{"compound": "(111) surface of TiN with a full oxygen overlayer where the next nitrogen layer would lie and hydrogen on every third oxygen atom", "system": "N atom (in C6H16N, which has no bond to the surface; bonded to H and 3 C; donating an H bond to O) of reacted NEt3 (turned into C6H16N (with H from the slab, with no bond to the surface)), coverage = 1.08/nm2", "method": "r2SCAN ΔSCF on r2SCAN+rVV10 geometries", "remark": "its lab check passed, but had no case like this; an idealized termination; other products may be lower", "N 1s XPS shift due to initial-state effects, measured from the substrate's own peak [eV]": 3.26}
{"compound": "a-InZnO (In:Zn = 1:2)", "system": "In atom (bonded to 6 O; 3.54 Å from the defect) at an O vacancy holding two H (charge +2; as one H on metal and a hydroxyl; the missing O was bonded to 2 In and 2 Zn; nearest metals Zn at 2.0 Å, In at 2.1 Å, In at 2.6 Å, Zn at 3.0 Å and Zn at 3.0 Å)", "method": "DFT-r2SCAN", "remark": "such values missed their lab check, which had only other elements; a learned potential made the glass", "quadrupole coupling constant C_Q of ¹¹⁵In [MHz]": 110, "quadrupolar asymmetry parameter ηQ": 0.31}
{"compound": "B–O bond cleavage in B(OH)2-OSi(OH)3 (a borosilicate glass cluster model) by HF2⁻ in aqueous solution", "system": "3 added explicit waters, c(etchant) = 1 mol/L, along the associative path", "method": "ωB97M-V/C-PCM//B3LYP-D4", "remark": "this method missed its lab check; a lower path may exist", "ΔG‡(25 °C, largest rise from reactants or any earlier minimum) [kJ mol⁻¹]": 37.7, "log10(k_Eyring/s⁻¹) per bond at 25 °C with 1 mol/L etchant": 6.2}
{"compound": "gaseous CoMe(CO)4", "system": "name: tetracarbonyl(methyl)cobalt", "method": "ωB97M-V//ωB97X-D3(BJ)", "energy change on structural relaxation of the cation after vertical ionization [eV]": -0.88}
{"compound": "exchange reaction HfI4(g) + Al(CH3)2Cl(g) → HfClI3(g) + Al(CH3)2I(g)", "method": "r2SCAN-D4//ωB97X-D3(BJ)", "remark": "not checked against measurements", "ΔHr(T = 298 K) [kJ mol⁻¹]": -3.6}
{"compound": "GaF3 bulk", "space_group": "R-3c", "system": "etch reaction GaF3(s) + 2 HNMe2(g) → GaF(NMe2)2(g) + 2 HF(g)", "method": "RPBE//r2SCAN+rVV10", "remark": "only r2SCAN+rVV10 has a lab check's verdict", "overall reaction energy per atom removed [eV]": 2.12}
{"compound": "SiMe2(NMe2)2 adsorbed on amorphous Si3N4 with 4.3 NH2 and 4.3 NH per nm²", "system": "non-dissociative adsorption, θ = 0.86 nm⁻²", "method": "ωB97M-V//r2SCAN+rVV10", "remark": "not checked against measurements; one small patch, and a learned potential made the glass; the surface is metastable, as it has a lower form", "adsorption energy (negative if bound) [eV]": -0.87}
{"compound": "3C-SiC (F-43m) with Te on 3.12% of the C sites (1.5×10²¹ cm⁻³)", "system": "periodic array of neutral dopants, at the undoped r2SCAN lattice, no spin-orbit coupling", "method": "HSE06 on r2SCAN geometries", "remark": "not checked against measurements", "Ev(doped) − Ev(undoped) for the lowest sublevel of the split edge [eV]": -0.788, "weight of the lowest split VBM level in the spectral function [%]": 11, "dopant-induced energy shift of the second-lowest-lying state split from the valence-band edge [eV]": 0.064, "weight of the second-lowest split VBM level in the spectral function [%]": 87}
{"compound": "the gas-phase reaction BH2N(CH3)2 → BN(CH3)2 + H2", "method": "r2SCAN-D4//PBE0-D3(BJ)", "remark": "not checked against measurements", "ΔHr(T = 298 K) [kJ mol⁻¹]": 317.7}
{"compound": "gaseous WCl5(NCMe)", "system": "name: (acetonitrile)pentachlorotungsten", "method": "ωB97X-D3(BJ)", "net Hirshfeld charge on the W atom [e]": 0.49, "least positive chlorine partial atomic charge (Hirshfeld) [e]": -0.20, "Hirshfeld charge of the most positive chlorine atom [e]": -0.12, "Hirshfeld charge on the acetonitrile ligand [e]": 0.27, "Hirshfeld ρs(W)": 0.74, "least positive Hirshfeld spin population of any chlorine atom": -0.01}
{"compound": "the gas-phase dissociation ZnEt(iPr)⁻ → ZnEt + iPr⁻", "method": "ωB97M-V//ωB97X-D3(BJ)", "remark": "not checked against measurements; more diffuse functions might bind the anion more; the ion is at best metastable", "dissociation energy at 0 K [eV]": 2.44}
{"compound": "one N atom replacing one O atom in amorphous In-Ga oxide (In:Ga atomic ratio 1:1)", "system": "O site, first shell in the undefected cell: 2 Ga at 1.82, 2.01 Å + 2 In at 2.16, 2.20 Å", "method": "HSE06 (relaxed in HSE06)", "remark": "a learned potential made the glass; not checked against measurements, and a related check on crystals missed; one site in one model", "donor ionization energy (+1/0) [eV]": -0.39, "E(+1/0) - E_VBM [eV]": 3.02}